Computed values

* amorphous InGaZnO4 (cooled at 270 K/ps), Ga atom (bonded to 5 O; 3.87 Å from the defect) at interstitial H (charge +1; as a hydroxyl; nearest metals Ga at 2.3 Å, Zn at 2.5 Å, Zn at 2.7 Å, In at 2.8 Å and In at 3.5 Å): DFT-r2SCAN (remark: not checked against measurements; a learned potential made the glass; includes a lasting rearrangement of the glass; without the cell's charged background, about 0.2 eV higher per unit of positive charge; with the core hole its sign may differ) ΔE$_{B}$(Ga 1s, initial state) with respect to the pristine-film Ga average -0.29 eV, initial-state gallium 1s core-electron binding energy minus that of the same atom without the defect -0.05 eV